Computed values

crystal  space group  system  method  remark  surface energy [J/m2]
ZrTiGeSi$_{3}$(100) surface  C2, #5  8.7 Å thick film  r2SCAN+rVV10  doubtful: it includes the strain energy of another functional's geometry  1.74
BaInGe(11$\bar{2}$0) surface  P3m1, #156  4.6 Å thick film  mBEEF  doubtful: it includes the strain energy of another functional's geometry  0.60
Pd5Au4Ag2  P-1  (100) surface, 4.8 Å film  LDA  doubtful: it includes the strain energy of another functional's geometry  2.11
IrPdZnSn(100) surface  I$\bar{4}$m2, #119  12.4 Å thick film  PBEsol  -  1.33
TiAgIn  C2/m  (100) surface, 21.4 Å film  r2SCAN  -  1.23
Y2Ta2C3  C2/m  (001) surface, 10.9 Å film  r2SCAN+D3(BJ)  doubtful: it includes the strain energy of another functional's geometry  2.15
barium indium oxide(001) surface  C2/m, #12  5.9 Å thick film  r2SCAN  -  1.20
cubic double perovskite Cs$_{2}$KInCl$_{6}$(110) surface  -  15.4 Å thick film  optB86b-vdW  doubtful: it includes the strain energy of another functional's geometry  0.26
Al2GaInP4(100) surface  I-42m  11.1 Å film  r2SCAN  -  1.24
PtAu$_{3}$(110) surface  Pmmm, #47  7.0 Å thick film  PBEsol  -  1.19
CaMg$_{3}$(10$\bar{1}$1) surface  P6$_{3}$/mmc, #194  3.9 Å thick film  PBEsol  -  0.73
YScAs(100) surface  P4/nmm, #129  6.1 Å thick film  LDA  doubtful: it includes the strain energy of another functional's geometry  1.47
Nb$_{8}$Ge(010) surface  Fmmm, #69  9.7 Å thick film  r2SCAN+rVV10  -  2.99
RuRh$_{2}$(11$\bar{2}$0) surface  P$\bar{3}$m1, #164  6.7 Å thick film  r2SCAN  -  2.77
HfPo  P63/mmc  (11-20) surface, 5.6 Å film  PBEsol  -  0.82
Ti$_{2}$Pd$_{3}$(010) surface  Cmcm, #63  9.4 Å thick film  r2SCAN  doubtful  1.69
Zr$_{2}$Te(100) surface  C2/m, #12  7.6 Å thick film  HSE06  doubtful: it includes the strain energy of another functional's geometry  0.88
GeSb2Te4  R-3m  (10-11) surface, 3.7 Å film  LDA  doubtful: it includes the strain energy of another functional's geometry  0.51
Ba4Au3  R-3m  (0001) surface, 9.1 Å film  r2SCAN+rVV10  -  0.43
FeIrCo$_{4}$(110) surface  Pmmm, #47  6.2 Å thick film  HSE06  not the ground state; doubtful: it includes the strain energy of another functional's geometry  2.13
full-Heusler TiRu$_{2}$Si(110) surface  -  6.3 Å thick film  r2SCAN  -  2.69
PdIn$_{2}$(100) surface  I4/mcm, #140  9.8 Å thick film  MACE-MPA-0 (machine-learned potential)  -  0.76
Ag$_{3}$Sn(10$\bar{1}$0) surface  P6$_{3}$/mmc, #194  10.3 Å thick film  r2SCAN+rVV10  doubtful: it includes the strain energy of another functional's geometry  0.95
LuSeO$_{3}$Cl(010) surface  Pnma, #62  3.4 Å thick film  r2SCAN  -  0.53
Ca$_{2}$FeN$_{2}$(001) surface  C2/m, #12  5.6 Å thick film  HSE06  not the ground state; doubtful: it includes the strain energy of another functional's geometry  1.19
AuGaS$_{2}$(010) surface  Cc, #9  16.8 Å thick film  HSE06  -  0.27
BaSr(10$\bar{1}$0) surface  P$\bar{3}$m1, #164  7.4 Å thick film  r2SCAN  -  0.35
Hf$_{2}$Ge(101) surface  I4/mcm, #140  10.2 Å thick film  SCAN  doubtful: it includes the strain energy of another functional's geometry  2.19
TiV$_{3}$C$_{2}$P$_{2}$(11$\bar{2}$0) surface  P3m1, #156  4.6 Å thick film  PBEsol  -  2.80
NiAg2Al5  R3m  (11-20) surface, 5.7 Å film  PET-OMat-S (machine-learned potential)  doubtful: the cells may differ in a second way, such as a distortion that only some of them made, so their differences needn't come from the stated change  0.92
LaInOSe2  P4/nmm  (100) surface, 8.2 Å film  r2SCAN  -  0.48
Mg$_{2}$YPd(001) surface  Cmcm, #63  12.4 Å thick film  PET-OMat-S (machine-learned potential)  -  0.88